Computed values

Within G0W0 with spin-orbit coupling, bismuth pentafluoride (BiF₅) (space group I4/m, No. 87) is found to have a calculated band gap Eg of 5.90 eV. Within r²SCAN+rVV10, RbGeCl₂F (space group Cm, No. 8) is found to have a volume of 27.5 Å^3/atom. LaBi₃O₄S₂ (space group Pc, No. 7) was studied in r²SCAN, where its net magnetic moment μ equals 0.00 μB per atom. Li2TiS3 (space group C2/c) was studied in r²SCAN+rVV10, where its volume equals 16.2 Å^3/atom. LaSbSe (space group I4/mmm, No. 139) was studied in GGA-PBEsol, where its volume equals 27.1 Å^3/atom. CrB-type strontium monogermanide (space group Cmcm, No. 63) was studied in r²SCAN, where its E_form equals -0.72 eV per atom. CsAu₃S₂ (space group P-3m1, No. 164) was studied in r²SCAN, where its E_form equals -0.57 eV per atom. Within r²SCAN, Ca₂HfO₄ (space group Pbam, No. 55) is found to have a CBM effective mass of 0.72 m0.